First-principles data

compound, functional, remark, result
Mg diffusion along the (10-12)[1-210] symmetric tilt grain boundary in hcp Ru, r²SCAN, this method missed its lab check; may depend on the cell's width, migration barrier of the Mg interstitial or interstitialcy (along [10-1-1]) 3.01 eV
magnesium migration along a Σ5 [001](210) symmetric tilt grain boundary of bcc-Mo, RPBE, the same calculation in r2SCAN missed its lab check, migration barrier of the Mg interstitial or interstitialcy (along [001]) 0.83 eV